Calculated properties

## alpha-quartz silica, (Zr_Si–V_O) defect complex, net charge +2 e
DFT-r2SCAN results
Q_O (Bader, single atom at r = 4.7 Å from the defect centre): -1.65 e
Q_O (Bader, single atom at r = 4.9 Å from the defect centre): -1.62 e
Q_O (Bader, single atom at r = 5.0 Å from the defect centre): -1.61 e
average Bader charge of 2 Si atoms 5.8 Å from the defect center: 3.21 e
Q_O (Bader, single atom at r = 7.2 Å from the defect centre): -1.61 e